Simulation summary

[r2SCAN+SOC] TaNbIn in I4mm, neutral In vacancy, 27-atom cell: DOS within ~0.4 eV of E_F = 0.768 states/eV per atom
[DFT-r2SCAN] Pt5Ni3Ge7Si in Pm, Al substituting for Ge (site 7 of 7), 1 in 21: DOS within ~0.4 eV of E_F = 0.286 states/eV per atom
[HSEsol] NiAs-type SnCu: DOS within ~0.4 eV of E_F = 0.274 states/eV per atom
[DFT-PBEsol] intermetallic CeNi2Al3 in P6/mmm, No. 191, neutral Vac_Ce, calculated in a cell of 36 atoms: DOS within ~0.4 eV of E_F = 1.449 states/eV per atom
[r2SCAN+SOC] intermetallic CaGa4 in I4/mmm, No. 139, Sr_Ca, sublattice concentration 1/9: DOS within ~0.4 eV of E_F = 0.222 states/eV per atom
[DFT (LDA)] SrCaIr2Si2 (strontium calcium iridium silicide) in P4mm, No. 99, Co_Ir, sublattice concentration 1/8: DOS within ~0.4 eV of E_F = 0.491 states/eV per atom
[DFT-PBEsol] La2Ag3CuAl4 in C222, Sr substituting for La, 1 in 6: DOS within ~0.4 eV of E_F = 0.596 states/eV per atom
[PBEsol+D3] Sn3Si5C3Ge5 in Pm, Sb substituting for Ge (site 1 of 5), 1 in 10: DOS within ~0.4 eV of E_F = 0.146 states/eV per atom
[BEEF-vdW] BaSrCaFeO6 in F-43m, No. 216, neutral H_i, calculated in a cell of 30 atoms: DOS within ~0.4 eV of E_F = 0.368 states/eV per atom, spin polarization near the Fermi level = -52.27 %, total magnetic moment per cell = 11 μB, maximum atom-resolved spin moment = 2.293 μB
[DFT-PBEsol] YIr6Ge3Si in P-6m2, No. 187, neutral Si_Ge, calculated in a cell of 33 atoms: DOS within ~0.4 eV of E_F = 0.362 states/eV per atom
[DFT-r2SCAN] intermetallic Pt5PdAg2 in C2/m, No. 12, neutral Vac_Pt (next to 4 Pd and 8 Pt), calculated in a cell of 32 atoms: DOS within ~0.4 eV of E_F = 1.086 states/eV per atom
[DFT-PBEsol] intermetallic ScPt3Ga3 in R-3, No. 148, neutral Vac_Sc, calculated in a cell of 28 atoms: DOS within ~0.4 eV of E_F = 0.294 states/eV per atom
[DFT-HSE06] Ge2BiGaTe5 in R3m: DOS within ~0.4 eV of E_F = 0.248 states/eV per atom
[DFT-HSE06] titanium monosilicide in Cmcm, No. 63, neutral Vac_Si, calculated in a cell of 24 atoms: DOS within ~0.4 eV of E_F = 0.446 states/eV per atom
[DFT-r2SCAN] intermetallic Ca2MgGa3Al4 in P-4m2, No. 115, neutral Vac_Ca, calculated in a cell of 30 atoms: DOS within ~0.4 eV of E_F = 0.243 states/eV per atom
[DFT-PBEsol] La2Ag2SiSn in P3m1, No. 156, neutral Ag_Si, calculated in a cell of 24 atoms (remark: doubtful: the cells may differ in a second way, such as a distortion that only some of them made, so their differences needn't come from the stated change): DOS within ~0.4 eV of E_F = 0.534 states/eV per atom